HSE run on monoclinic HfO2, S incorporated on the O sublattice next to C incorporated on the O sublattice, charge -1, spin 1/2, on the O site with 4 Hf at a mean 2.20 Å and the O site with 3 Hf at a mean 2.08 Å, about C1 symmetry, nucleus: Hf with 6 O at 2.09 to 2.21 Å and 1 S at 2.42 Å, 4.55 Å from the atom with the most spin (remark: this charge is never the stable one; the isotropic part lacks core polarization) finished: principal component of A(¹⁷⁷Hf) with the smallest absolute value = 65.7 MHz, hafnium-177 hyperfine interaction tensor eigenvalue with the middle absolute value = 67.3 MHz, hafnium-177 hyperfine interaction tensor eigenvalue farthest from zero = 82.7 MHz